Calculated properties

Task: estimate the MACE-MPA-0 (machine-learned potential) result for Al2 B1 Ga1 P4 (space group Cm).
Answer: formation energy -0.21 eV/atom

Task: estimate the DFT-PBEsol result for cubic perovskite PZO.
Answer: density 8.089 g/cm³, mean distance to the nearest neighbour 2.243 Å, lattice constant a 4.143 Å and mean distance from the Pb site to its 12 nearest neighbours 2.930 Å
Measurements on it find a density of 7.9826 g/cm³ (cubic perovskite, 520 K, X-ray density from lattice constant) and a = 4.15 Å (cubic, 573 K).

Task: estimate the MACE-MPA-0 (machine-learned potential) result for Ta2Ru2CN3 (space group P3m1).
Answer: volume 11.4 Å³/atom

Q: What does DFT-PBE give for Be1 S5 Te1 Zn5 (space group P3m1)?
A: The formation energy is -0.73 eV/atom.

Task: estimate the DFT-PBEsol result for dicobalt germanide (space group P6_3/mmc) (P = 16 GPa).
Answer: density of states within about 0.2 eV of the Fermi level 0.928 states/eV per atom

Task: estimate the PET-OMat-S (machine-learned potential) result for O6 Pb1 Sn1 V2 (space group Fm-3m).
Answer: lowest optical phonon at the zone centre (negative if imaginary) -485.9 cm⁻¹

Task: estimate the PBE+SOC result for fluorite-type PtSn2 (biaxially strained by -1.6% in the (001) plane).
Answer: density of states within about 0.2 eV of the Fermi level 0.338 states/eV per atom and mean Fermi velocity 8.362 10⁵ m/s

Task: estimate the r2SCAN+D3(BJ) result for α-AgF2 (space group Pbca) (-3% uniaxial strain along [100], other dimensions held).
Answer: mean distance to the nearest neighbour 2.083 Å, shortest distance from F to its first shell of neighbours 2.083 Å and longest distance from F to its first shell of neighbours 2.084 Å

Task: estimate the SCAN result for Mg4 S2 Te3 Zn1 (space group R3m) (remark: doubtful).
Answer: mean electron effective mass 0.20 m_e

Q: What does SevenNet-0 (machine-learned potential) give for Bi1 Na6 O8 Sb1 (space group P2)?
A: The formation energy is -1.55 eV/atom.

Q: What does EAM (force field) give for Au1 Ni3 (space group R-3m) (remark: without LO-TO splitting)?
A: The highest zone-center phonon frequency is 275 cm-1.

Task: estimate the SevenNet-0+D3(BJ) (machine-learned potential) result for Ga1 In3 S1 Se3 (space group P3m1) (uniaxially strained by +2.4% along [11-20]).
Answer: energy relative to the unstrained cell 2.548 meV/atom and uniaxial stress, positive in tension 1.214 GPa